Computed values

Compound, Case, Theory, Remark, Result
amorphous Al2O3 with 7.2 OH per nm², "C atom (bonded to H and 2 C) of intact adsorbed 2,2,6,6-tetramethyl-3,5-heptanedione (enol), coverage 0.45 per nm²", r²SCAN on r²SCAN+rVV10 geometries, "one small patch, and a learned potential made the glass; the surface is metastable, as it has a lower form", "Bader effective charge of carbon in the ground state 0.02 e; atoms-in-molecules (AIM) charge on C with the core vacancy present and its charge counted -1.28 e; number of electrons gained by the adsorbate on core-hole formation from Bader analysis, which overestimates the charge transfer 0.09"
4H-silicon carbide, "Ga atom occupying a Si lattice site neighboring a vacant C site, 4H host, defect charge +1, C site (C–Si 4 × 1.89 Å) and Si site (Si–C 4 × 1.89–1.90 Å)", r2SCAN meta-GGA, the vacancy's electrons may be shared out unevenly, "C Bader charge (mean of 3 atoms, 2.4 Å from defect centre) -2.50 e; q_Bader(Si) at 2.5 Å from the defect centre (mean of 2 atoms, lower-valued of 2 distinct sets there) 2.19 e; q_Bader(Si) for one atom 2.5 Å from the defect center (higher of 2 distinct values at this distance) 2.32 e; C Bader charge (mean of 4 atoms, 3.2 Å from defect centre) -2.74 e; Si Bader charge (mean of 2 atoms, 3.7 Å from defect centre) 2.78 e; Si Bader charge (mean of 2 atoms, 3.9 Å from defect centre) 2.77 e"
pristine tungsten (110) substrate, "C atom (in C4H10O2P; bonded to 3 H and C) of reacted BuPO3H2 (split into C4H10O2P (on W) and OH (on W)), coverage = 0.67/nm2", r²SCAN on r²SCAN+rVV10 geometries, other products may be lower, "Bader effective charge of carbon in the ground state 0.00 e; atoms-in-molecules (AIM) charge on C with the core vacancy present and its charge counted -1.13 e; number of electrons gained by the adsorbate on core-hole formation from Bader analysis, which overestimates the charge transfer 0.34"
clean a-HfO2 slab, "C atom (in C5H7O2; bonded to H and 2 C) of reacted acetylacetone (enol) (split into C5H7O2 (on Hf) and H (on O)), coverage = 0.84/nm2", r²SCAN on r²SCAN+rVV10 geometries, "one small patch, and a learned potential made the glass; other products may be lower", "Bader effective charge of carbon in the ground state 0.09 e; atoms-in-molecules (AIM) charge on C with the core vacancy present and its charge counted -1.22 e; number of electrons gained by the adsorbate on core-hole formation from Bader analysis, which overestimates the charge transfer 0.16"
α-cristobalite SiO2(101) with 4.9 single silanols per nm², "C atom (in C8H17FeN2; bonded to H, N and 2 C; one of 2 alike) of the adsorbed product of the step O-H* + Fe(iPr-amd)2 → O-Fe(iPr-amd)* + HiPr-amd (iPr-amd = N,N'-diisopropylacetamidinato), coverage 0.61 per nm²", r²SCAN on r²SCAN+rVV10 geometries, the product may have lower forms, Bader effective charge of carbon in the ground state 0.39 e; CLS_max − CLS_min for C 1s over like atoms (initial state) 0.20 eV
"Si0.5Ge0.5(100), with OH on each dimer's Si and H on its Ge, on alternate sides of the row", "C atom (in C5H13AlO; bonded to H, O and 2 C) of reacted AlMe2(OiPr) (turned into C5H14AlO2 (with OH from the slab, on Si)), coverage 0.82 per nm²", r²SCAN on r²SCAN+rVV10 geometries, one random arrangement of the alloy; other products may be lower, Bader effective charge of carbon in the ground state 0.37 e
hydroxylated hexagonal La2O3(0001) (10.0 OH/nm²), "C atom (in C12H29N3Ta; bonded to 3 H and C; one of 7 alike) of the adsorbed product of the step O-H* + Ta(NtBu)(NEt2)3 → O-Ta(NtBu)(NEt2)2* + HNEt2, coverage = 0.83/nm2", r²SCAN on r²SCAN+rVV10 geometries, "one of several forms of this termination; the surface is metastable, as it has a lower form; the product may have lower forms; a little less sure, as it converged slowly", "atoms-in-molecules (AIM) charge on C with the core vacancy present and its charge counted -1.10 e; number of electrons gained by the adsorbate on core-hole formation from Bader analysis, which overestimates the charge transfer 0.11"